InHfSe2 (R3m, #160) by r2SCAN (remark: doubtful: it includes the strain energy of another functional's geometry) -> E_f -1.1 eV per atom
2H delafossite AlCuO2, Co(Cu) defect, 1 out of 8 by r2SCAN -> total magnetic moment per cell 2 μ_B, largest local magnetic moment (spin contribution) 1.915 μ_B